Simulation summary

According to PBE, intermetallic Ti₂Ta₃Ru₅ (R3̄m) has an E_f of -0.48 eV atom⁻¹.